DFT results

FrRhF6 in R-3 | DFT-r2SCAN (remark: doubtful: two programs disagree under PBEsol) | a: 7.923 Å | cell parameter along the c axis: 8.094 Å
FeSn2 in Fmmm | v2-sregTM | magnetization M: 0.00 μB per atom